According to r2SCAN meta-GGA, BaInGa₃ [#107] has a r2SCAN resistivity of a square wire of width 8 nm at 300 K of 41.0 micro-ohm cm.

At the r2SCAN meta-GGA level, Ca₂NiRhH₆ [#225] shows a r2SCAN resistivity of a square wire of width 8 nm at 300 K of 5.9 micro-ohm cm.

At the r2SCAN meta-GGA level, Li2MgGa2 [R-3m] shows a r2SCAN resistivity of a square wire of width 8 nm at 300 K of 34.3 micro-ohm cm.

At the r2SCAN meta-GGA level, Li₂MgSn [#225] shows a r2SCAN resistivity of a square wire of width 8 nm at 300 K of 38.6 micro-ohm cm.